Simulation summary

1. rhombohedral Bi2Se3 in R-3m, Ag on Bi's site: r2SCAN+rVV10 shortest Ag–Se separation, defect charge -1 2.70 Å, magnitude of the Ag displacement from its lattice site for defect charge -1 0.16 Å, shortest Ag–Se separation, defect charge -2 2.59 Å, magnitude of the Ag displacement from its lattice site for defect charge -2 1.03 Å